r2SCAN meta-GGA predicts that hexagonal CdSe (uniaxial [11-20] strain of -0.75%) has an E(ε) − E(0) of 0.246 meV atom⁻¹ and an applied uniaxial stress (σ > 0 for tension) of -0.319 GPa.

vdW-DF-C09 gives Co$_{2}$N (Pnnm) (sheared by +5.4% between the [001] and [100] axes) a density of states within about 0.2 eV of the Fermi energy of 0.931 states/eV per atom, an E(ε) − E(0) of 8.835 meV atom⁻¹ and a shearing stress (τ) of 5.847 GPa.

GGA-PBEsol gives Cd$_{4}$TeSe$_{3}$ (P-43m) an orientationally averaged effective hole mass (harmonic average) of 0.111 m₀, a Hill shear modulus of 14.81 GPa, a modulus of elasticity (Hill average) of 40.36 GPa, a maximum phonon frequency at Γ (simulation cell) of 176.9 cm-1, an excess enthalpy over a mechanical mixture of F-43m CdTe and F-43m CdSe of 11.11 meV atom⁻¹ and a Poisson's ratio (Voigt–Reuss–Hill average) of 0.363.

HSE06 hybrid DFT gives Nb$_{4}$AlSiN$_{2}$ (P-6m2) a calculated energy gap of 0.00 eV.

HSE06 hybrid DFT gives wurtzite SiGe (P63mc) (at 2 GPa) a change in cell volume of -2.208 %.

MS1 gives CsRbLi$_{2}$Br$_{4}$ (Amm2) (remark: doubtful) an orientationally averaged effective hole mass (harmonic average) of 1.842 m₀.

r2SCAN+D3(BJ) predicts that AsTeS$_{2}$ (P1) has a volume per atom of 29.4 Å³/atom.

evGW0@r2SCAN gives LiCaCoH$_{6}$ (F-43m) a calculated energy gap of 3.98 eV.

r2SCAN+rVV10 gives Ni$_{9}$GaGe$_{2}$ (P-3m1) a volume per atom of 10.9 Å³/atom.

HISS gives Zr$_{2}$AgIn (Pmmm) a volume per atom of 20.9 Å³/atom.

r2SCAN meta-GGA gives BeTlAlSe$_{4}$ (I-4) (remark: without LO-TO splitting) a highest Γ-point phonon frequency of 472 cm-1.

r2SCAN meta-GGA gives Cs$_{4}$Li$_{4}$Te$_{3}$S (I4mm) (remark: doubtful) an average electron effective mass of 0.74 m₀.

r2SCAN meta-GGA gives CsLiSeO$_{4}$ (F-43m) (remark: doubtful) an orientationally averaged effective hole mass (harmonic average) of 2.367 m₀.

HSE06 hybrid DFT gives Zn$_{5}$S$_{4}$Te (P3m1) (uniaxial [1-100] strain of -3%) a wavenumber of the lowest-lying optical phonon at the Brillouin zone centre (negative if imaginary) of 22.75 cm-1.

r2SCAN meta-GGA gives BaSrF$_{2}$ (R-3m) ((0001) plane strained biaxially by +3%) (remark: without LO-TO splitting) a highest Γ-point phonon frequency of 283 cm-1.

rVV10 predicts that Pt$_{3}$SeS$_{3}$Te$_{2}$ (P3m1) (remark: without LO-TO splitting) has a highest Γ-point phonon frequency of 284 cm-1.

WC predicts that Ta$_{2}$VC (P6$_{3}$/mmc) has a volume per atom of 14.0 Å³/atom.

HSEsol predicts that CaMg$_{2}$PdPt (Cmcm) (remark: doubtful) has a density of states within about 0.2 eV of the Fermi energy of 0.263 states/eV per atom.

r2SCAN meta-GGA predicts that CuNiZn$_{2}$ (P4/mmm) has a volume per atom of 12.0 Å³/atom.

HISS gives arsenopyrite-type IrN$_{2}$ ((010) in-plane biaxial strain of +2.4%, no out-of-plane cell relaxation) a calculated energy gap of 1.34 eV.

r2SCAN meta-GGA predicts that HfMo$_{5}$Ga$_{2}$ (P-4m2) has a wavenumber of the lowest-lying optical phonon at the Brillouin zone centre (negative if imaginary) of 101.4 cm-1.

GGA-PBEsol predicts that SrAgCu$_{2}$ (R-3m) (remark: without LO-TO splitting) has a highest Γ-point phonon frequency of 211 cm-1.

HISS gives In7P2As5 (R3m) an average electron effective mass of 0.06 m₀.

MS2 predicts that FrCs$_{3}$Br$_{4}$ (Cmmm) has a calculated minimum direct energy gap of 4.799 eV.